DFT results

detailed balance with unit sticking on optB88-vdW//rev-vdW-DF2 predicts that CH3CH(CH3)CH3 adsorbed on the Al/Cu-terminated (101) surface of θ-CuAl2 (remark: the same calculation in rev-vdW-DF2 missed its lab check on binding energies) has a log10 of the desorption rate constant in s⁻¹ at 200 °C of 11.0, a log10 of the desorption rate constant in s⁻¹ at 300 °C of 11.6 and a log10 of the desorption rate constant in s⁻¹ at 400 °C of 12.0.
detailed balance with unit sticking on rev-vdW-DF2 predicts that Al(C2H5)Cl2(ads) on Ni2Al3(10-11) with Al termination (remark: this method missed its lab check on binding energies) has a log10 of the desorption rate constant in s⁻¹ at 200 °C of -7.4, a log10 of the desorption rate constant in s⁻¹ at 300 °C of -3.1 and a log10 of the desorption rate constant in s⁻¹ at 400 °C of -0.1.
detailed balance with unit sticking on RPBE//rev-vdW-DF2 predicts that HCHO(ads) on Rh(100) (remark: the same calculation in rev-vdW-DF2 missed its lab check on binding energies) has a log10 of the desorption rate constant in s⁻¹ at 200 °C of 10.9, a log10 of the desorption rate constant in s⁻¹ at 300 °C of 12.0 and a log10 of the desorption rate constant in s⁻¹ at 400 °C of 12.7.
detailed balance with unit sticking on r²SCAN+rVV10//rev-vdW-DF2 predicts that SiF3I on ZrSi2(021) (axes c < a < b), Si termination (remark: the same calculation in rev-vdW-DF2 missed its lab check on binding energies) has a log10 of the desorption rate constant in s⁻¹ at 200 °C of 12.6, a log10 of the desorption rate constant in s⁻¹ at 300 °C of 13.1 and a log10 of the desorption rate constant in s⁻¹ at 400 °C of 13.4.
detailed balance with unit sticking on rev-vdW-DF2 gives c-C(CH2CH3)CH2CH2CH2CH on CoSi2(110) with mixed Co/Si termination (remark: this method missed its lab check on binding energies) a log10 of the desorption rate constant in s⁻¹ at 200 °C of 6.4, a log10 of the desorption rate constant in s⁻¹ at 300 °C of 8.5 and a log10 of the desorption rate constant in s⁻¹ at 400 °C of 9.9.
detailed balance with unit sticking on optB88-vdW//rev-vdW-DF2 predicts that CH3CHO on the Al/Cu-terminated η2-CuAl(001) surface, with a the longest and b the shortest cell axis (remark: the same calculation in rev-vdW-DF2 missed its lab check on binding energies) has a log10 of the desorption rate constant in s⁻¹ at 200 °C of -4.0, a log10 of the desorption rate constant in s⁻¹ at 300 °C of -0.3 and a log10 of the desorption rate constant in s⁻¹ at 400 °C of 2.3.
detailed balance with unit sticking on RPBE//rev-vdW-DF2 gives SiI4 adsorbed on Si/Ti-terminated Ti5Si3(0001) (remark: the same calculation in rev-vdW-DF2 missed its lab check on binding energies; the program warned about an electronic state; some starts fell apart, so it may be short-lived) a log10 of the desorption rate constant in s⁻¹ at 200 °C of 8.3, a log10 of the desorption rate constant in s⁻¹ at 300 °C of 9.6 and a log10 of the desorption rate constant in s⁻¹ at 400 °C of 10.6.